First-principles data

| Formula | Symmetry | Functional | Volume per atom [Å³/atom] |
|---|---|---|---|
| Re3S3SeTe2 | Cm | rev-vdW-DF2 | 21 |
| AuCu2GaTe4 | Fmm2 | PET-MAD-S 1.6 (machine-learned potential) | 27 |